With r2SCAN+rVV10, we obtain for the reaction [C4H7O]* + Ru(tmm)(CO)3 → [C4H7O]Ru(tmm)(CO)2* + CO (Ru(tmm)(CO)3 = tricarbonyl(trimethylenemethane)ruthenium) at a full inhibitor layer of butanal (bound by butanal → C4H7O* + ½ H2; 3.8 per nm²) on clean ruthenium (0001) surface (slab cell with a surface area of 1.57 nm²) (remark: not checked against measurements) a reaction energy (from the separated reactants to the adsorbed products) of -0.23 eV and a reaction energy (from the separated reactants to the separated products) of 1.22 eV.
Calculations on CH3CH2C(O)CCCHCHC* dissociation into CH3CH2C(C)O* and CCHCHC* on Mo(321) with optB88-vdW//rev-vdW-DF2 (remark: not checked against measurements) yield a reaction energy (each species adsorbed separately) of -0.50 eV.